Simulation summary

[r²SCAN] Li3ScTi2S6 in No. 2: magnetization M = 0.00 Bohr magnetons per atom